Computed values

compound & symmetry & case & experiment & functional & remark & result \\
\hline
In$_{5}$GaPSb$_{5}$ & Cm, monoclinic & Ge$_{\mathrm{In}}$ (site 1 of 5), substitution level 1/15 & - & r2SCAN meta-GGA & doubtful & substitution energy 1.1 eV \\
Cs2MgZnAg2S4 & C222 & - & - & HSE06 hybrid DFT & - & volume 28 Å³ per atom \\
MoO$_{3}$ & Pnna, orthorhombic & V$_{\mathrm{O}}^{×}$ (next to 1 Mo), supercell size: 32 atoms, chemical potential limit: Mo-rich & - & HSE06 hybrid DFT & doubtful: it includes the strain energy of another functional's geometry & formation energy 1.4 eV \\
CoPdO$_{3}$ & R$\bar{3}$, rhombohedral & V$_{\mathrm{O}}^{×}$, supercell size: 40 atoms & - & HSE06 hybrid DFT & - & density of states within about 0.4 eV of the Fermi level 0.422 states/eV per atom \\
Sr$_{3}$Au$_{2}$Ge$_{2}$ & C2/m, monoclinic & - & - & PET-OMAD-S (machine-learned potential) & - & bulk modulus 44 GPa \\
ordered CdS$_{0.6}$Se$_{0.4}$ (100) surface & Imm2, orthorhombic & 8.4 Å thin film & - & HISS & doubtful: it includes the strain energy of another functional's geometry & surface energy 0.4 J/m² \\
Ra$_{2}$LaOsO$_{6}$ (110) surface & Fm$\bar{3}$m, cubic & 6.1 Å thin film & - & r2SCAN meta-GGA & not the ground state & electron affinity 2.3 eV \\
ordered In$_{0.5}$Al$_{0.5}$Sb & P$\bar{4}$m2, tetragonal & - & - & PET-OMAD-S (machine-learned potential) & - & formation energy -0.1 eV per atom \\
Lu3Au5 & P-62m & - & - & r2SCAN meta-GGA & - & formation energy -0.9 eV per atom \\
La$_{2}$SbSe & P4/mmm, tetragonal & - & - & r2SCAN meta-GGA & - & lattice constant a 4.492 Å; lattice constant c 6.337 Å \\
ordered Ir$_{2}$Mg$_{0.5}$Zn$_{0.5}$Al & I4/mmm, tetragonal & - & - & WC & doubtful: it includes the strain energy of another functional's geometry & energy of mixing from Ir2ZnAl and Ir2MgAl in the P4/mmm structure -5.079 meV/atom \\
ordered Hg$_{0.5}$Zn$_{0.5}$Se & I$\bar{4}$2d, tetragonal & - & - & WC & doubtful: the gap is so narrow that the bands may be crossed or inverted & computed band gap 0.1 eV \\
ordered ZnSn$_{0.5}$Si$_{0.5}$N$_{2}$ & I$\bar{4}$, tetragonal & Sn$_{\mathrm{Zn}}^{×}$ (site 1 of 2), relative to the pure elements, supercell of 40 atoms & - & PET-OMat-S+D3(BJ) (machine-learned potential) & - & formation energy 2.7 eV \\
Hf$_{10}$PtSb$_{5}$ & C2, monoclinic & V$_{\mathrm{Hf}}^{×}$ (6-fold site), relative to the pure elements, supercell of 32 atoms & - & BLYP & doubtful: it includes the strain energy of another functional's geometry & formation energy 0.5 eV \\
Mn$_{4}$AuC$_{2}$As (11$\bar{2}$0) surface & P$\bar{6}$m2, hexagonal & 4.4 Å thin film & - & DFT (PBEsol) & - & magnetic moment 1.2 μB per atom \\
GeSi$_{7}$C$_{7}$Sn & R3m, rhombohedral & - & - & PET-OMAD-S (machine-learned potential) & - & shear modulus (Hill average) 90.85 GPa; Young's modulus (Hill average) 231.2 GPa; elastic constant C11 324.3 GPa; elastic constant C12 85.41 GPa; elastic constant C13 97.47 GPa; elastic constant C33 312.7 GPa \\
VMo$_{4}$ (010) surface & C2/m, monoclinic & 4.4 Å thin film & - & MACE-MPA-0 (machine-learned potential) & - & surface energy 2.6 J/m² \\
BaMg$_{2}$Sn$_{2}$ (100) surface & P4/nmm, tetragonal & 4.9 Å thin film & - & BEEF-vdW & doubtful & density of states within about 0.2 eV of the Fermi level 0.448 states/eV per atom \\
LaNiAgSi$_{2}$ & P4/nmm, tetragonal & V$_{\mathrm{La}}^{×}$, relative to the pure elements, supercell of 30 atoms & - & HSE06 hybrid DFT & doubtful: it includes the strain energy of another functional's geometry & formation energy 5.4 eV \\
V$_{3}$AsN (110) surface & Cmcm, orthorhombic & 5.9 Å thin film & - & DFT (PBEsol) & - & surface energy 2.1 J/m² \\
Cu$_{2}$CdSiSSe$_{3}$ & Cm, monoclinic & - & - & HSE06 hybrid DFT & - & computed band gap 1.8 eV \\
W$_{6}$Ag & C2/m, monoclinic & - & - & DFT (PBEsol) & - & volume 16 Å³ per atom \\
ZrSeTe & - & Te$_{\mathrm{Se}}^{×}$ in a sheet, relative to the pure elements, supercell of 48 atoms & - & DFT-LDA & doubtful: it includes the strain energy of another functional's geometry & formation energy 0.8 eV \\
HfO$_{2}$ & - & film, in (100) orientation,, slab thickness of about 7 Å & - & r2SCAN meta-GGA & - & electron affinity 1.8 eV \\
In$_{2}$ZrCl$_{6}$ (001) surface & C2/m, monoclinic & 22.9 Å thin film & - & HSE06 hybrid DFT & - & ionization energy 7.2 eV \\
RaSrBr$_{4}$ & R$\bar{3}$m, rhombohedral & V$_{\mathrm{Br}}^{×}$ (4-fold site), relative to the pure elements, supercell of 24 atoms & - & r2SCAN meta-GGA & - & formation energy 4.4 eV \\
Na$_{4}$Ag$_{2}$SbBi & Amm2, orthorhombic & - & - & DFT-LDA & - & volume 24 Å³ per atom \\
InAl$_{2}$N$_{3}$ & R3, rhombohedral & V$_{\mathrm{Al}}^{×}$ (site 2 of 2), supercell size: 24 atoms & - & r2SCAN meta-GGA & - & net spin moment of the cell 3 μB; largest spin moment on one atom 0.625 μB \\
Nb$_{2}$WTiC$_{4}$ & R3m, rhombohedral & - & - & DFT (PBEsol) & - & volume 11 Å³ per atom \\
ScSbSe$_{2}$Te & Cm, monoclinic & - & - & r2SCAN+rVV10 & - & formation energy -1.0 eV per atom \\
FeSi$_{2}$ (110) surface & Fm$\bar{3}$m, cubic & 9.4 Å thin film & - & DFT-LDA & - & density of states within about 0.2 eV of the Fermi level 0.745 states/eV per atom \\
scheelite-type ZrSiO$_{4}$ & - & - & ZrSiO4 (metamict zircon): transverse speed of sound 4.086 km/s (298 K, metamict, Hill average of single-crystal constants, ultrasonic pulse); ZrSiO4 (phase not stated): Poisson's ratio 0.25 (298 K); ZrSiO4 (zircon, I41/amd): Debye temperature 725 K (from elastic constants); ZrSiO4 (zircon, metamict): longitudinal speed of sound 8.308 km/s (single crystal, 298 K, metamict (radiation-damaged), Hill average from single-crystal elastic constants, ultrasonic pulse) & DFT (PBEsol) & - & elastic constant C44 94.68 GPa; Poisson's ratio (Hill average) 0.304; longitudinal speed of sound in a polycrystal 8.678 km/s; transverse speed of sound in a polycrystal 4.607 km/s; elastic Debye temperature 716.6 K \\